Calculated properties

Task: estimate the LAK result for HfMoSi4 (Cmme, orthorhombic) (remark: doubtful: it includes the strain energy of another functional's geometry).
Answer: formation energy -0.23 eV per atom

Q: What does DFT (PBE) give for rutile platinum dioxide?
A: The formation energy is -0.43 eV per atom.
Measurements on PtO2 (phase not stated) find a formation enthalpy of -133.98 kJ/mol (298 K).

Task: estimate the SevenNet-l3i5 (machine-learned potential) result for CoNi2B3 (Amm2).
Answer: formation energy -0.30 eV per atom

Q: What does PBE+D3(BJ) give for SnSSe (P3m1, trigonal)?
A: The formation energy is -0.44 eV per atom.

Task: estimate the MACE-MPA-0 (machine-learned potential) result for BaCaHf2O6 (Fm-3m).
Answer: formation energy -3.46 eV per atom

Task: estimate the DFT (PBE) result for ZrWN2 (P-6m2).
Answer: formation energy -0.90 eV per atom

Task: estimate the RPBE result for clinopyroxene magnesium metagermanate (C2/c, monoclinic) (remark: doubtful: it includes the strain energy of another functional's geometry).
Answer: formation energy -1.93 eV per atom
In experiments on MgGeO3 (phase not stated), the formation enthalpy is -1208.3 kJ/mol, or -2.5046 eV/atom (298 K).

Q: What does DFT (PBEsol) give for MgZrRuIn (F-43m, cubic)?
A: The formation energy is -0.18 eV per atom.